r2SCAN+U run on monoclinic MoO5Tc in #5 finished: formation energy per atom = -1.62 eV per atom
r2SCAN+rVV10 run on triclinic MoO5Sn in #2 finished: formation energy per atom = -2.01 eV per atom